* cubic Li$_{15}$Si$_4$ (I-43d): r²SCAN ε″ (interband, 0.5 eV) 19, ε″ (interband, 0.75 eV) 11, ε″ (interband, 1 eV) 9.7, ε″ (interband, 1.25 eV) 12, ε″ (interband, 1.5 eV) 17, ε″ (interband, 2 eV) 12
* CaCuCo2F8 (Cmmm): r2SCAN+U energy above the hull (EAH) 60 meV atom⁻¹, calculated density 4.08 g/cm^3
* KBaCrCl6 (P-31c): r2SCAN+U+rVV10 electron density-of-states effective mass 6.2 m_0, effective conduction band density of states (300 K) 3.9e+20 cm⁻³, energy of the next same-spin conduction band above the lowest conduction band 0.00 eV, E$_{CBM}$(opposite spin) − E$_{CBM}$ 1.33 eV, hole mass 14 m_0, hole DOS effective mass 12 m_0
* trigonal Ba$_3$MgPa$_2$O$_9$ (P-3m1): r²SCAN EFG tensor eigenvalue V$_{zz}$ for Mg 0.02 ×10²¹ V/m², EFG asymmetry (Mg) 0.00, Mg quadrupolar coupling magnitude 0.096 MHz, highest zero-field quadrupole resonance frequency of the Mg nuclei 0.029 MHz, EFG tensor eigenvalue V$_{zz}$ for Pa -3.46 ×10²¹ V/m², EFG asymmetry (Pa) 0.00
* rhombohedral Cu$_2$Cr$_3$AsS$_8$ (R-3m): r²SCAN As 4p orbital occupancy per atom 2.6, S 3p orbital occupancy per atom 4.6, DOS-weighted average of E − E$_F$ over occupied S 3p states -3.38 eV
* monoclinic Y$_6$C$_3$Cl$_5$ (C2/m): r²SCAN 450 nm reflectance 18 %, 550 nm reflectance 22 %, 633 nm reflectance 24 %, 650 nm reflectance 24 %
* orthorhombic C$_5$H$_6$OS (P2$_1$2$_1$2$_1$): r2SCAN+rVV10 mean net atomic charge of C from Bader analysis 0.08 e, mean net atomic charge of H from Bader analysis 0.08 e, mean net atomic charge of O from Bader analysis -1.17 e, mean net atomic charge of S from Bader analysis 0.29 e
* hexagonal SrPd$_6$As$_4$ (P-6m2): r²SCAN free-carrier plasma frequency 3.59 eV, Fermi-surface rms average of v$_F$ 4.00 ×10⁵ m/s, product of electrical resistivity ρ and carrier mean free path λ 16.2 ×10⁻¹⁶ Ω m², lowest plasma frequency ω$_p$ 3.28 eV, largest intraband plasma frequency 4.15 eV, ρλ product along the best axis 12.8 ×10⁻¹⁶ Ω m²
* tetragonal Sr$_2$CaPd$_4$Zn$_3$ (P-4m2): r²SCAN ε″ (interband, 0.5 eV) 65, ε″ (interband, 0.75 eV) 62, ε″ (interband, 1 eV) 29, ε″ (interband, 1.25 eV) 19, ε″ (interband, 1.5 eV) 20, ε″ (interband, 2 eV) 11
* monoclinic Sr$_3$Ga$_2$N$_4$ (C2/c): r²SCAN electron effective mass 0.26 m_0
* rhombohedral Hf$_2$AuP (R-3m): r²SCAN 450 nm reflectance 43 %, 550 nm reflectance 50 %, 633 nm reflectance 57 %, 650 nm reflectance 58 %
* rhombohedral KCoAsO$_4$ (R-3): r2SCAN+U m$_h$* (ab plane) 7.9 m_0